DFT results

Formula & System & Theory & Remark & Result \\
\hline
otherwise H-terminated Si(110) & reaction SiHCl3(g) → SiHCl2* + Cl* (dissociative adsorption) at two bonded surface atoms (bare Si and bare Si), 1.25 nm² cell & HSE06-D3(BJ)//r2SCAN+rVV10 with a ωB97M-V cluster correction & not checked against measurements & adsorption energy before reaction, E(adsorbed) − E(separated) -0.50 eV; reaction energy from separated reactants to product -2.48 eV \\
a-SiO₂ (4.1 OH/nm²) & reaction O-H* + WF6 → O-WF5* + HF (first ligand exchange), 1.45 nm² cell & rev-vdW-DF2//r2SCAN+rVV10 & not checked against measurements; one patch of a glass that a learned potential made & E(pre-reaction complex) − E(surface) − E(gas-phase reactant) -0.47 eV; ΔE from infinitely separated reactants to infinitely separated products 0.19 eV; overall reaction energy at the most favourable site found (isolated reactants → isolated products) -0.19 eV; reaction energy from isolated reactants to adsorbed products (before desorption) -0.28 eV; energy of desorption of the volatile reaction product 0.47 eV \\